Simulation summary

Q: What does r²SCAN give for Ta diffusion via vacancies in cubic AlNi [Pm-3m] (on the Al sublattice, in a pair with one Al vacancy) (remark: not checked against measurements)?
A: The solute-vacancy binding energy (positive if they attract) is 0.33 eV.